Computed values

Within MEAM (force field), β-PtTi is found to have a relative energy E_rel (reference: Pmma structure) of 1.96 meV atom⁻¹.
monoclinic HgCd₅S₃TeSe₂ (Cm) ((001)-plane biaxial strain: -0.8%) was studied in PBEsol, where its cell volume per atom equals 27.3 Å³/atom.